Task: estimate the DFT-HSE06 result for a V_N carrying 2 extra F atoms near the Si₃N₄ interface with the polar faces of GaN (1.4 Å into the amorphous Si3N4 from interface 2, the N face, (000-1), of GaN against Si3N4) (remark: one site in one model; shallow levels aren't counted).
Answer: equilibrium charge state with E_F = E_VBM of GaN 2 e and thermodynamically stable charge state at E_F = E_CBM in GaN -1 e

Q: What does DFT-r2SCAN give for Fe on Ga's site with added H near the interface of SiO2 on the polar faces of GaN (3.2 Å into the GaN from interface 1, the Ga face, (0001), of GaN against SiO2) (remark: one site in one model; shallow levels aren't counted; its depth differs with its charge)?
A: The equilibrium charge state with E_F = E_VBM of GaN is 1 e and the thermodynamically stable charge state at E_F = E_CBM in GaN is 0.00 e.

Task: estimate the DFT-r2SCAN result for N on O's site near the interface of Al2O3 on GaN(0001) (4.7 Å into the amorphous Al2O3 from interface 1, the Ga face, (0001), of GaN against Al2O3, at a site bonded to 3 Al) (remark: one site in one model; shallow levels aren't counted).
Answer: equilibrium charge state with E_F = E_VBM of GaN 0.00 e and thermodynamically stable charge state at E_F = E_CBM in GaN -1 e